When Co3 Cu1 Ni4 in P2/m is calculated with EAM (force field), the bulk modulus is 174 GPa.